{"formula": "NbNi2", "sg": "Fd-3m", "case": "(001) in-plane biaxial strain of -0.8%", "xc": "r2SCAN", "volume [A^3/atom]": 12.6}
{"formula": "SnGeS2", "sg": "R-3m", "xc": "r2SCAN", "volume [A^3/atom]": 22.0}
{"formula": "Mg5Ni3O8", "sg": "R-3m", "case": "↑↑↓", "xc": "HLE16", "highest spin moment of any atom [μB]": 1.493}
{"formula": "Fe2CrCSn", "sg": "P4/mmm", "xc": "rVV10", "remark": "doubtful", "volume [A^3/atom]": 12.1}
{"formula": "Au3Cu", "sg": "Pm-3m", "case": "+2% biaxial strain in the (111) plane, other dimensions held", "xc": "TM", "theoretical band gap [eV]": 0.00, "expt.": "unstrained Au3Cu (ordered L1_2, Pm-3m): band gap 0 eV (metallic, no gap)"}
{"formula": "TiIrCoAl", "sg": "F-43m", "xc": "MACE-MPA-0 (machine-learned potential)", "lowest zone-center optical phonon frequency (negative if imaginary) [cm-1]": 174.4}
{"formula": "Ti4Fe5Ga", "sg": "P4/mmm", "xc": "LDA", "remark": "doubtful: it includes the strain energy of another functional's geometry", "ΔEf [eV atom⁻¹]": -0.49}
{"formula": "PbGeAs2", "sg": "Fdd2", "xc": "PBEsol", "ρ [g/cm^3]": 7.338, "average nearest-neighbor distance [angstrom]": 2.574, "lattice parameter along the a axis [angstrom]": 8.128, "b [angstrom]": 10.72, "avg. NN distance at the Pb site (4 neighbors) [angstrom]": 2.914}
{"formula": "PtPd5As", "sg": "P4/mmm", "case": "(001) in-plane biaxial strain of +1.5%", "xc": "PBEsol", "volume [A^3/atom]": 15.5}
{"formula": "V4CrMn", "sg": "P4/mmm", "case": "+2.4% biaxial strain in the (100) plane, other dimensions held", "xc": "TASK", "density of states N(E) averaged over approximately EF ± 0.2 eV [states/eV per atom]": 0.821}
{"formula": "ScAl5B2N8", "sg": "P3m1", "xc": "PET-OMat-S (machine-learned potential)", "lowest zone-center optical phonon frequency (negative if imaginary) [cm-1]": -89.92}
{"formula": "Ba2ZnMoO6", "sg": "Fm-3m", "xc": "HSE06", "volume [A^3/atom]": 13.3}
{"formula": "HgZn3S3Te", "sg": "R3m", "case": "+0.8% biaxial strain in the (0001) plane", "xc": "PET-MAD-S 1.6 (machine-learned potential)", "strain-induced change in total energy [meV atom⁻¹]": 0.899, "half-trace of the in-plane stress tensor (compression negative) [GPa]": 0.781}
{"formula": "FeSn2", "sg": "Fddd", "case": "opposite spins on successive (001) layers", "xc": "r2SCAN", "net spin moment [μB/atom]": 0.00}
{"formula": "Y4AlS3", "sg": "I4/mmm", "xc": "HSEsol", "C33 [GPa]": 210.7, "C44 [GPa]": 37.40, "νH": 0.233, "polycrystalline longitudinal elastic wave velocity vl [km s⁻¹]": 5.904, "S-wave velocity of the polycrystalline material [km s⁻¹]": 3.482, "Debye temperature from elastic constants [K]": 410.5}
{"formula": "BaZrO3", "sg": "P21/m", "case": "on the lattice of BaTiO3", "xc": "HSE06", "average nearest-neighbor distance [angstrom]": 2.065, "avg. NN distance at the Zr site (5 neighbors) [angstrom]": 2.006}